DFT results

Calculations on the V(Na)× defect (site 1 of 2) in Cd1 Cl6 Mn1 Na2 (R3) (30-atom cell) with PBEsol yield a net μ_spin per cell of 14 Bohr magnetons and a highest spin magnetic moment among all atomic sites of 4.344 Bohr magnetons.
Calculations on the H(O) defect (next to 2 Si) in K2NiF4-type dicalcium silicate (I4/mmm) (1 in 20) with r2SCAN+rVV10 yield a net μ_spin per cell of 1 Bohr magnetons and a highest spin magnetic moment among all atomic sites of 0.106 Bohr magnetons.
Calculations on the Nb(Mo) defect in Mo3 Ni2 O8 (P6₃mc) (1 in 6) with r2SCAN (remark: doubtful: the cells may differ in a second way, such as a distortion that only some of them made, so their differences needn't come from the stated change) yield a net μ_spin per cell of 9 Bohr magnetons.
Calculations on the Ge(I)× defect (site 1 of 2) in Ge1 I2 Sr4 Te1 (P2/m) (32-atom cell) with HSE06 (remark: doubtful) yield a net μ_spin per cell of 3 Bohr magnetons.
With PBEsol+D3(BJ), we obtain for the V(Rb)× defect in Na1 O1 Rb1 (P4/nmm) (24-atom cell) a net μ_spin per cell of 1 Bohr magnetons and a highest spin magnetic moment among all atomic sites of 0.162 Bohr magnetons.
With LDA, we obtain for C substituting for N (site 2 of 3) in Ga2AlN3 (Cc) (1 in 24) a net μ_spin per cell of 0.995 Bohr magnetons and a highest spin magnetic moment among all atomic sites of 0.476 Bohr magnetons.
Calculations on the At(Cd)× defect in a sheet of At2 Cd1 (36-atom cell) with PBEsol yield a net μ_spin per cell of 3 Bohr magnetons and a highest spin magnetic moment among all atomic sites of 0.962 Bohr magnetons.
With optB88-vdW, we obtain for the Si(As) defect in As2 Ba1 Ca1 (P6̄m2) (1 in 16) a net μ_spin per cell of 0.976 Bohr magnetons and a highest spin magnetic moment among all atomic sites of 0.142 Bohr magnetons.